HSE06 on r2SCAN geometries predicts that V_Si at the vacancy-type Frank partial dislocation in cubic Si (space group Fd3̄m, No. 227) (Burgers vector 1/3⟨111⟩, line along ⟨110⟩, fault plane (111), core structure: 5/7 ring, with every atom fourfold, one defect per 15.4 Å of line) (remark: the same calculation in r2SCAN missed its lab check; may include the metastable core's own relaxation) has a binding energy to the dislocation (positive = attractive) at a Fermi level 0.17 eV above the VBM of 3.17 eV and a binding energy to the dislocation (positive = attractive) at a Fermi level 0.92 eV above the VBM of 2.90 eV.
r2SCAN with HSE06 band edges gives oxygen at the selenium position (O_Se) in cubic Zn₄SeS₃ (space group P4̄3m, No. 215) (an ordered alloy, with the pure elements as reservoirs) (remark: not checked against measurements) a defect formation energy at mid-gap of -0.85 eV and a favored charge state for the Fermi level at the gap center of 0.00 e.
DFT (r2SCAN) gives an In atom (bonded to 6 O; 3.70 Å from the defect) at an O vacancy holding two H (charge +2; as one H on metal and a hydroxyl; the missing O was bonded to 1 In and 2 Ga; nearest metals Ga at 1.9 Å, In at 2.1 Å, Ga at 2.5 Å, In at 3.1 Å and Ga at 3.5 Å) in a-In–Ga–Zn–O with cation ratio In:Ga:Zn = 2:3:1 (remark: such values missed their lab check, which had only other elements; a learned potential made the glass) a C_Q (e²qQ/h) of ¹¹⁵In of 239 MHz and an EFG asymmetry parameter η of 0.83.
DFT (r2SCAN) gives cleavage along a (101̄0) plane doped with Bi at N sites in hexagonal AlN (space group P6₃mc, No. 186) (wurtzite structure, 1.62 Bi per nm² or 1 per 4 primitive cells of the plane, neutral cell, cut between atomic planes 1.79 Å apart, with Al and N outermost on both sides) (remark: not checked against measurements) a change in unrelaxed cleavage energy per Bi atom with respect to the pristine crystal of -4.15 eV, a maximum traction under rigid separation of 38.4 GPa and a change in peak cohesive stress (σ_max − σ_max,pure)/σ_max,pure of -13.7 %.
r2SCAN ΔSCF on r2SCAN+rVV10 geometries gives a Si atom (in SiH3; bonded to 3 H, and to O of the surface) of the adsorbed product of the step SiH3(NiPr2) → SiH3* + NiPr2* on Mo(110) with one threefold-site O atom per two top-layer Mo atoms (2×1 periodicity) (coverage 0.89 per nm²) (remark: not checked against measurements; the product may have lower forms) a vacuum-referenced Si 2p3/2 BE shift (adsorbate-free substrate's work function added) from the gas-phase SiH₃(NiPr₂) value for Si with bonds to 3 H and N of 0.09 eV, an initial-state part of the Si 2p3/2 shift (relative to Si bonded to 3 H and N in gaseous SiH3(NiPr2), after adding the adsorbate-free surface's work function) of 1.95 eV and a final-state (screening) part of the Si 2p3/2 shift (relative to Si bonded to 3 H and N in gaseous SiH3(NiPr2), after adding the adsorbate-free surface's work function) of -1.86 eV.
DFT (r2SCAN) predicts that a complex of titanium at the magnesium position and an interstitial hydrogen atom (Ti_Mg–Hᵢ) in rock-salt MgO (charge +1, atom: Ti with 1 H at 1.56 Å and 6 O at 2.08 to 2.10 Å, part of the defect) has a net Bader charge on Ti in the ground state of 2.06 e.
DFT (LDA) gives polar orthorhombic (Pca21) HfO2 with Gd on 6.25% of the cation sites and compensating vacancies on 1.56% of the O sites ((111) film at -3% biaxial strain, one quasi-random Hf30Gd2O63 cell, uniform polarization reversal through the tetragonal structure) (remark: not checked against measurements) a ferroelectric switching energy barrier of 42.3 meV per formula unit, an E_reversed − E_initial (dopants fixed in place) of 25.9 meV per formula unit and a switched charge density along c divided by two (P_s) of 54.4 μC cm⁻².
r2SCAN+rVV10 gives the etch step F2(g) → F (on a further H) + F (on a further Si), with the surface's N-Si and Si-N and N-H and Si-N parted, which frees HF, with the surface's N-Si, N-Si and N-N formed (the first reaction of F2 near the Si-N back bond (to *NH) of (*N)2(*NH)SiF) on a-Si₃N₄ (4.3 F nm⁻², 4.3 NH nm⁻²) (at a site with one Si that starts bonded to F at 1.59, N at 1.69, N at 1.80 and N at 1.84 Å, 1.16 nm² cell) (remark: this method missed its lab check on barriers; another bond may react more easily; its edge-sharing tetrahedra may be unusually reactive; no saddle was found; one patch of a glass that a learned potential made; one site of one small amorphous model; the surface is metastable, as it has a lower form) an activation energy relative to the start of the reaction path of 0.00 eV.
r2SCAN molecular dynamics gives one impact of a neutral 50 eV Ar atom on uncovered (1̄11) face of HfO₂ in the monoclinic phase (incident at 30° from the normal, on a line that passes 1.97 Å from O 1.0 Å below the top and 0.48 Å from Hf 1.5 Å below the top, slab at 0 K, depths below the host's highest atom, negative above it) (remark: one trajectory, not a mean) an increase in potential energy at t = 27.9 fs of 35.11 eV, an increase in potential energy at t = 40.9 fs of 4.73 eV, an increase in potential energy at t = 52.3 fs of 9.54 eV, an increase in potential energy at t = 58 fs of 11.38 eV, an increase in potential energy at t = 69.4 fs of 13.84 eV and an increase in potential energy at t = 110.6 fs of 14.56 eV.
RPBE//r2SCAN+rVV10 predicts that the reaction Cl(g) → Cl(surface) on initially unpassivated palladium (100) surface with chlorine adsorbed to an areal density of 13.2 atoms/nm² (1.21 nm² cell) (remark: r2SCAN+rVV10 missed its lab check; a rebuilt layer, which a real surface needn't reach; its electronic state is in doubt; r2SCAN+rVV10's magnetism here may be an artefact) has a mean energy change of the reaction on going from zero to this coverage of -2.09 eV.
RPBE//rev-vdW-DF2 predicts that the elementary step Ru(PF₃)₅* → Ru(PF₃)₄* + PF₃* on Ru(0001) in the presence of 1.9 preadsorbed PF₃ per nm² (1.59 nm² cell) (remark: the saddle is mainly another motion than the bond's breaking; the clean surface's value is doubtful; further bonds break past the saddle) has a change in transition-state energy from the clean surface, with both energies relative to the gas of 0.03 eV.
r2SCAN+rVV10 predicts that the reaction O-H* + AsCl3 → O-AsCl2* + HCl (first ligand exchange) on α-cristobalite SiO2(101) with 4.9 single silanols per nm² (1.63 nm² cell) has a new As-O bond length in the product of 1.76 angstrom.
rev-vdW-DF2 + harmonic transition-state theory gives N out-diffusion at the Al-terminated γ-TiAl(110) surface (indices of the four-atom cell, 1.5 N atoms/nm², from its most stable site up to 2.15 Å deep to that on the surface) (remark: not checked against measurements) a base-10 logarithm of the rate constant in s⁻¹ at 200 °C of -7.2, a base-10 logarithm of the rate constant in s⁻¹ at 300 °C of -3.7 and a base-10 logarithm of the rate constant in s⁻¹ at 400 °C of -1.2.
ωB97M-V/SMD//B3LYP-D4 predicts that aqueous etching of the Si–O linkage of the cluster Si(OH)₃-OC₂H₅, a model of deposited SiO₂, by HF (3 further explicit waters, etchant at 1 mol/L, associative path) (remark: this method missed its lab check; the change with temperature is unreliable) has a largest free energy barrier at 80 °C measured from the reactants or any preceding minimum of 76.7 kJ mol⁻¹ and a log10 of the pseudo-first-order Eyring rate constant per bond in s⁻¹ at 80 °C and 1 mol/L etchant of 1.5.
r2SCAN ΔSCF on r2SCAN+rVV10 geometries predicts that a surface Zr atom (bonded to 6 O, and to N of the adsorbate; 1.0 Å below the adsorbate-free surface's top heavy atom) beside the adsorbed product of the step O-H* + Hf(NMe2)4 → O-Hf(NMe2)3* + HNMe2 on (001)-oriented monoclinic ZrO₂ after surface hydroxylation (7.5 × 10¹⁴ OH/cm² in bridging sites) (coverage 0.93 per nm²) (remark: its lab check passed, but had no case like this; its calibration, in a metal, may not carry over; the product may have lower forms; less sure for a transition metal in a compound) has a BE(Zr 3d5/2) relative to E_vac of the surface prior to adsorption (single-line experimental calibration) of 186.47 eV.
DD-PBE0 on HSE06 geometries gives a complex of a missing boron atom and an interstitial hydrogen atom (v_B–Hᵢ) in cubic BN (charge 0, spin 1, about C3v symmetry, nucleus: N with 1 H at 1.02 Å and 3 B at 1.55 Å, 2.76 Å from the atom with the most spin) an isotropic part of the nitrogen-14 hyperfine tensor of -3.18 MHz, a ¹⁴N dipolar HFCC A_dip (A∥ = A_iso + 2A_dip) of -0.27 MHz, a ¹⁴N nuclear quadrupole coupling constant of 0.20 MHz and a net unpaired spin inside the atomic Voronoi polyhedron of 0.000 electrons.
DFT-PBEsol predicts that the band of the bend of CH bonded to two C and Rh (the 2nd highest in wavenumber of 6 such; one mode per cell) at the reacting site after the step RuCp2 → Ru(C5H5)* + C5H5* on Rh(111) with no preadsorbed species (1.0 nm² cell) (remark: such values missed their lab check in r2SCAN+rVV10; the product may have lower forms) has a harmonic wavenumber of 1195 cm⁻¹.
PBEsol on r2SCAN+rVV10 geometries gives a wurtzite Zn₀.₆₇Mg₀.₃₃O(0001) film sandwiched between C-terminated TiC(111) electrodes under short-circuit conditions (8 cation planes thick, ordered alloy with zigzag chains of the rarer cation, rock-salt TiC strained to fit the film, single domain) (remark: not checked against measurements; the electrode is strained by up to 6.1%; an electrode reconstructed; an interface reacted; a band edge may be pinned at the Fermi level) an out-of-plane E-field in the film (negative if depolarizing) of -6.0 MV/cm.
r2SCAN+rVV10 predicts that a Ru atom (in O4Ru; bonded to 4 O, and to N of the surface) of reacted RuO4 (turned into H2NO4Ru (with NH2 from the slab, on Si)) on amorphous Si₂N₂O with surface densities of 1.7 NH₂, 3.4 OH and 3.4 NH per nm² (coverage 0.85 per nm²) (remark: one small patch, and a learned potential made the glass; the surface is metastable, as it has a lower form; other products may be lower) has a Ru-O bond length (min) of 1.66 angstrom, a maximum Ru–O bond length of 1.98 angstrom, a d(Ru–N_surf) of 1.90 angstrom and a vertical position with respect to the top non-H surface atom prior to adsorption of 0.8 angstrom.
B3LYP-D4/C-PCM gives the second transition state in the aqueous cleavage of the Si-H bond of SiH(SiH3)(OH)-H (a cluster model of silicon) by OH⁻ (3 further explicit waters, etchant at 1 mol/L, associative path; at this point: Si-H breaks) a Si(central)–H(leaving) bond length of 2.116 angstrom and a magnitude of the imaginary vibrational frequency of 262 cm⁻¹.
hybrid DFT (HSE06) predicts that the N_O substitutional defect near the SiO₂/GaN interface, polar-face model (2.0 Å into the amorphous SiO2 from interface 2, the N face, (000-1), of GaN against SiO2, at a site bonded to 1 Ga + 1 Si) (remark: one site in one model; this method missed its lab check; includes rebonding) has an E_T,vert(0→+1) − E_V(GaN) of -0.13 eV, a reorganization energy in the final charge state, q = 0 → +1 of 1.65 eV and a ΔQ (+1/0) of 6.1 amu^½ Å.
r2SCAN+rVV10//rev-vdW-DF2 gives the reaction NiCp2(g) + 43/2 O3(g) → Ni(s) + 10 CO2(g) + 7/2 H2(g) + 43/2 O2(g) + 3/2 H2O(g) (remark: this method missed its lab check, putting depositions too far uphill) a ΔE_elec of reaction of -83.03 eV, a Gibbs free energy of reaction at 200 °C and 1 bar partial pressure of each gas of -92.37 eV, a Gibbs free energy of reaction at 300 °C and 1 bar partial pressure of each gas of -94.29 eV and a Gibbs free energy of reaction at 400 °C and 1 bar partial pressure of each gas of -96.17 eV.
r2SCAN ΔSCF gives a Ga atom (neighbours O at 1.86, 1.89, 1.93, 2.00 and 2.01 Å; nearest metal Ga at 2.76 Å; 3.6 Å from the defect) at an O vacancy (charge +2; the missing O was bonded to 3 Ga; nearest metals Ga at 1.6 Å, Ga at 2.0 Å, Ga at 2.1 Å, Ga at 3.6 Å and Ga at 3.6 Å) in amorphous Ga2O3 (remark: not checked against measurements; a learned potential made the glass; includes a lasting rearrangement of the glass; without the cell's charged background, about 0.2 eV higher per unit of positive charge) a Ga 2p core-level binding energy shift relative to the Ga average in the defect-free film of 0.14 eV.
r2SCAN+rVV10 predicts that the reaction O-H* + (O)2GaMe* → (O)3Ga* + CH4 (later ligand exchange; following O-H* + GaMe3 → O-GaMe2* + CH4 and then O-H* + O-GaMe2* → (O)2GaMe* + CH4; the grafted Ga is bonded to two O and one OH of the surface) on hydroxylated α-Al₂O₃(0001) with 15.3 bridging OH per nm² (1.37 nm² cell) has a zero-point correction to the activation barrier of -0.15 eV and a ZPE correction to the reaction energy, to the separated products of -0.06 eV.
CCSD(T)//ωB97X-D3(BJ) gives the gas-phase protolysis SnCl4 + (CH3)2NNH2 → Sn(CH3N(CH3)NH)Cl3 + HCl a ΔH_rxn at 298 K of 50.8 kJ mol⁻¹.
DFT (r2SCAN) predicts that a Zn atom (bonded to 5 O; to 4 O without the defect; 2.41 Å from the defect) at interstitial H (charge +1; as a hydroxyl; nearest metals Zn at 2.4 Å, Zn at 2.4 Å, Zn at 2.5 Å, Zn at 2.8 Å and Zn at 2.8 Å) in amorphous In-Zn oxide (In:Zn = 1:5) (remark: not checked against measurements; a learned potential made the glass; without the cell's charged background, about 0.2 eV higher per unit of positive charge; with the core hole its sign may differ) has an initial-state zinc 1s core-electron binding energy minus its mean value in the film without defects of -0.06 eV and an initial-state Zn 1s core-level binding energy shift relative to the same atom in the defect-free structure of 0.34 eV.
TASK on r2SCAN geometries gives AlAs (F-43m) with a substitutional silicon concentration of 1.4×10²¹ cm⁻³ (6.25% of the aluminum sublattice) (periodic array of neutral dopants, at the undoped r2SCAN lattice, no spin-orbit coupling) (remark: the same calculation in HSE06 missed its lab check) a m*_e,opt of the undoped host in the RBA at matched carrier density of 0.421 m_e and an unscreened plasma energy E_p for an equal density of conduction electrons in the frozen band structure of the undoped crystal of 2.11 eV.
r2SCAN+rVV10 predicts that a stack of two MoSSe monolayers with opposing dipoles (Se-Mo-S/S-Mo-Se) in the AbA BcB arrangement (at -4% biaxial strain, sites lettered from the bottom, anions in capitals) (remark: not checked against measurements) has a spacing of the atomic planes bounding the van der Waals gap of 3.128 angstrom, a ΔV (top vacuum − bottom vacuum) of -54.5 mV, an interlayer C-mode frequency (rigid-layer approximation) of 18.2 cm⁻¹, a rigid-layer breathing mode frequency of 31.6 cm⁻¹, a splitting between the two highest valence bands at K of 56 meV and an average electrostatic potential at the top-layer atoms relative to the bottom-layer atoms of -52.8 mV.
HSE06 on r2SCAN+rVV10 geometries predicts that layered hexagonal (held flat) ZnO with Ti on 4.17% of the cation sites and compensating vacancies on 4.17% of the cation sites (stress-free, one quasi-random Zn44Ti2O48 cell) (remark: not checked against measurements) has an E − E_wz of 91.3 meV per formula unit.
LAK with a full core hole on r2SCAN geometries gives an O atom (neighbours Ga at 1.91 Å (which has 4 O), Ga at 1.97 Å (5 O), In at 2.23 Å (5 O), In at 2.26 Å (5 O); 2.9 Å from the defect) at an O vacancy (charge +2; the missing O was bonded to 2 In and 1 Ga; nearest metals Ga at 1.8 Å, In at 2.5 Å, In at 2.6 Å, In at 2.9 Å and In at 3.4 Å) in amorphous indium gallium oxide with an atomic In:Ga ratio of 2:1 (1 eV broadening, energy scale calibrated to ZnO's measured peak) (remark: such values missed their lab check; a learned potential made the glass; includes a lasting rearrangement of the glass) an onset energy of the oxygen K-edge NEXAFS spectrum at the 0.25 Mb level of 532.18 eV, a centroid energy of the O K-edge absorption spectrum between 528 and 548 eV of 538.88 eV, an O K-edge XAS peak position (1st of 4 peaks) of 534.5 eV, a hν at the 2nd of 4 O K-edge absorption maxima of 538.8 eV, an O K-edge absorption peak energy (3rd of 4 peaks) of 541.1 eV and an energy position of peak 4 of 4 in the O K-edge X-ray absorption near-edge structure of 543.8 eV.
DFT (r2SCAN) predicts that zinc at the germanium position (Zn_Ge) in rutile GeO₂ (space group P4₂/mnm, No. 136) (net spin 1 μB at charge -1 and 0 μB at charge -2) (remark: such values missed their lab check) has a photoluminescence linewidth at 0 K for recombination of a conduction-band electron with the defect in charge state -1 of 0.53 eV.
DFT (r2SCAN) gives an O atom (bonded to 2 In and 1 Ga; to 3 In and 1 Ga without the defect; 2.38 Å from the defect) at an O vacancy (charge +2; the missing O was bonded to 2 In, 1 Ga and 1 Zn; nearest metals In at 2.0 Å, Ga at 2.1 Å, In at 2.6 Å, Zn at 2.8 Å and Zn at 3.2 Å) in a-In–Ga–Zn–O with cation ratio In:Ga:Zn = 3:1:2 (remark: such values missed their lab check; a learned potential made the glass; includes a lasting rearrangement of the glass) a C_Q(¹⁷O) of 2.33 MHz and an EFG asymmetry parameter η of 0.65.